DFT results

amorphous Si3N4 with 4.3 NH2 and 4.3 NH per nm², surface N atom (bonded to 2 H and Si, and to Si of the adsorbate; donating an H bond to N; 0.1 Å above the adsorbate-free surface's top heavy atom) beside intact adsorbed Si2Cl6, coverage 0.86 per nm² | r2SCAN on r2SCAN+rVV10 geometries (remark: one small patch, and a learned potential made the glass; the surface is metastable, as it has a lower form) | Bader charge on N in the ground state -1.77 e | atoms-in-molecules (AIM) charge on N with the core vacancy present and its charge counted -1.56 e
AlN(10-10) (clean surface), N atom (in C4H12NSi; bonded to 2 C and Si, and to Al of the surface) of reacted SiMe3(NMe2) (split into C4H12NSi (on Al and N) and CH3 (on Al)), coverage 1.08 per nm² | r2SCAN on r2SCAN+rVV10 geometries (remark: other products may be lower) | Bader charge on N in the ground state -1.59 e | atoms-in-molecules (AIM) charge on N with the core vacancy present and its charge counted -1.37 e | Bader electrons gained by the adsorbate upon core-hole creation (overestimates the charge transfer) 0.17